Task: estimate the PBEsol ΔSCF on r2SCAN+rVV10 geometries result for a C atom (bonded to N and 3 C; one of 2 alike) of intact adsorbed SiH2(NHtBu)2 on uncovered (111) face of copper (adsorbed at a surface density of 0.67 × 10¹⁴ per cm²) (remark: not checked against measurements; a charge-transfer final state, so the main line may lie higher).
Answer: core-level C 1s binding-energy shift (relative to C bonded to N and 3 C in gaseous SiH2(NHtBu)2, after adding the adsorbate-free surface's work function) -0.22 eV